Task: estimate the r2SCAN+rVV10 result for an inhibitor layer of 1,3-dimethylimidazol-2-ylidene (bound by IMe → C5H7N2* + ½ H2) on bare Mo(110) (1.54 nm² cell) (remark: this method missed its lab check on layers' densities and losses).
Answer: reaction energy per additional molecule on increasing the coverage from 0 to 0.7 nm⁻² -3.37 eV, reaction energy per additional molecule on increasing the coverage from 0.7 to 1.3 nm⁻² -3.13 eV, reaction energy per additional molecule on increasing the coverage from 1.3 to 2 nm⁻² -2.66 eV, reaction energy per additional molecule on increasing the coverage from 2 to 2.6 nm⁻² -2.03 eV and reaction energy per additional molecule on increasing the coverage from 2.6 to 3.3 nm⁻² -0.51 eV

Q: What does RPBE//r2SCAN+rVV10 give for an inhibitor layer of 1,2,4-triazole (bound by triazole → C2H3N3*) on clean (0001) facet of Ru (lateral cell area: 1.57 nm²) (remark: r2SCAN+rVV10 missed its lab check on layers' densities and losses)?
A: The reaction energy per additional molecule on increasing the coverage from 3.8 to 4.4 nm⁻² is -0.43 eV.

Task: estimate the optB88-vdW//r2SCAN+rVV10 result for an inhibitor layer of hexamethyldisilazane (bound by SiMe3(NHSiMe3) → Si2C6H18N* + ½ H2) on clean (111) facet of Cu (lateral cell area: 1.48 nm²) (remark: r2SCAN+rVV10 missed its lab check on layers' densities and losses; this layer may not form).
Answer: reaction energy per additional molecule on increasing the coverage from 0 to 0.7 nm⁻² 0.06 eV, reaction energy per additional molecule on increasing the coverage from 0.7 to 1.3 nm⁻² -0.29 eV and reaction energy per additional molecule on increasing the coverage from 1.3 to 2 nm⁻² -0.06 eV

Task: estimate the ωB97M-V//r2SCAN+rVV10 result for an inhibitor layer of hexamethyldisilazane (bound by SiMe3(NHSiMe3) + H* → SiC3H9* + SiC3H11N) on model SiOCH: methylated a-SiO$_2$, 2.8 Si-CH$_3$ nm⁻², 1.4 OH nm⁻² (lateral cell area: 1.45 nm²) (remark: r2SCAN+rVV10 missed its lab check on layers' densities and losses; another form might fill its gaps; one patch of a glass that a learned potential made; the slab may have a lower form).
Answer: reaction energy per additional molecule on increasing the coverage from 0 to 0.7 nm⁻² -0.84 eV and reaction energy per additional molecule on increasing the coverage from 0.7 to 1.4 nm⁻² 0.33 eV

Q: What does rev-vdW-DF2//r2SCAN+rVV10 give for an inhibitor layer of benzenethiol (bound by PhSH + OH* → C6H5S* + H2O) on OH-terminated amorphous HfO$_2$ (6.7 OH nm⁻²) (lateral cell area: 1.19 nm²) (remark: r2SCAN+rVV10 missed its lab check on layers' densities and losses; one patch of a glass that a learned potential made)?
A: The reaction energy per additional molecule on increasing the coverage from 0 to 0.8 nm⁻² is -0.20 eV, the reaction energy per additional molecule on increasing the coverage from 0.8 to 1.7 nm⁻² is -0.04 eV, the reaction energy per additional molecule on increasing the coverage from 1.7 to 2.5 nm⁻² is -0.01 eV and the reaction energy per additional molecule on increasing the coverage from 2.5 to 3.3 nm⁻² is 0.07 eV.

Task: estimate the rev-vdW-DF2//r2SCAN+rVV10 result for an inhibitor layer of tris(dimethylamino)(methyl)silane (bound by SiMe(NMe2)3 → SiC5H15N2* + C2H6N*) on clean (110) facet of W (lateral cell area: 1.48 nm²) (remark: r2SCAN+rVV10 missed its lab check on layers' densities and losses).
Answer: reaction energy per additional molecule on increasing the coverage from 0 to 0.7 nm⁻² -3.51 eV, reaction energy per additional molecule on increasing the coverage from 0.7 to 1.3 nm⁻² -2.26 eV and reaction energy per additional molecule on increasing the coverage from 1.3 to 2 nm⁻² 4.11 eV

Q: What does optB88-vdW//r2SCAN+rVV10 give for an inhibitor layer of (dimethylamino)trimethylsilane (bound by SiMe3(NMe2) → SiC4H12N* + CH3*) on bare amorphous Al2O3 (1.11 nm² cell) (remark: r2SCAN+rVV10 missed its lab check on layers' densities and losses; one more molecule would fit; one patch of a glass that a learned potential made)?
A: The reaction energy per additional molecule on increasing the coverage from 0 to 0.9 nm⁻² is -2.61 eV and the reaction energy per additional molecule on increasing the coverage from 0.9 to 1.8 nm⁻² is -0.97 eV.